DFT results

## ordered GaAs0.25Sb0.75 (P3m1), neutral arsenic on the gallium site (site 4 of 4), pure-element reservoirs, 32-atom supercell
DFT-PBE results
formation energy: 1.31 eV

## ILi4N (R-3m)
DFT-PBE results
a-axis lattice constant: 3.873 Å
unit-cell edge length c: 21.86 Å

## BiSb3SeTe5 (Cm), neutral antimony self-interstitial, supercell size: 30 atoms
PBE+D3(BJ) results
largest displacement of a host atom: 0.408 Å

## Sb2Se2Te (R-3m), neutral antimony on the selenium site, supercell size: 35 atoms
PBE+D3(BJ) results
average outward relaxation of the first-neighbor shell around the defect: -0.044 Å
largest displacement of a host atom: 0.105 Å

## indium aluminum gallium nitride In2AlGa3N6 (Cm)
PET-OMAD-S (machine-learned potential) results
GH: 80.28 GPa
Hill-averaged Young's modulus: 206.8 GPa
largest normal-mode wavenumber at the simulation cell's Brillouin-zone center: 673.3 cm-1
enthalpy of mixing ΔH_mix from the Cm end members InAl2N3 and InGa2N3: 2.427 meV per atom
Poisson's ratio (Hill): 0.288
calculated Vickers hardness (empirical relation): 12.12 GPa

## Ti3CrN4 (P4/mmm)
hybrid DFT (HSE06) results
net magnetic moment μ: 0.33 μB per atom

## hafnium niobium nitride Hf3NbN4 (Pm-3m), sulfur dopant on a nitrogen site (next to 6 Hf), 1/16 substitution
DFT-PBEsol results
a-axis lattice constant: 4.507 Å
average distance from the dopant site to its 6 nearest neighbors: 2.393 Å
change in cell volume per atom: 2.970 %

## Bi2Sb4Te9 (C2/m), sheet, 2 layers
DFT (LDA) results
computed lowest direct bandgap: 0.466 eV

## barium strontium tin oxide BaSr3Sn4O12 (Pmm2)
AM05 results
remark: doubtful
reciprocal of the direction-averaged inverse hole effective mass: 1.671 m₀

## AlRhTa2O8 (Imm2)
MACE-MPA-0 (machine-learned potential) results
cell volume per atom: 11.1 Å3/atom

## MgS4SeZn4(11-20) slab (R3m), 3.9 Å thin film
PBEsol+D3 results
valence band maximum below the vacuum level: 6.22 eV

## HLiO (P4/nmm), nanosheet, number of layers: 4
DFT (LDA) results
cleavage energy Ecl: 0.35 J m-2